r2SCAN meta-GGA predicts that zinc aluminate spinel (Fd-3m) has an a of 8.079 Å, a calculated density of 4.619 g cm⁻³, a nearest-neighbor distance averaged over all atoms of 1.917 Å and an average distance from Al to its 6 nearest neighbors of 1.912 Å. Experiment gives ZnAl2O4 (Fd-3m) a = 8.085 Å (gahnite, spinel, 299 K, X-ray diffraction) and a density of 4.55 g/cm³ (gahnite, specific gravity of mineral).